First-principles data

crystal	space group	system	functional	lattice thermal conductivity κ_L in the a direction [W m⁻¹ K⁻¹]	phonon thermal conductivity along b [W m⁻¹ K⁻¹]	c-axis lattice thermal conductivity [W m⁻¹ K⁻¹]
CaBi2MnO6	R3	at 300 K	r2SCAN+U	1.8	1.8	1.6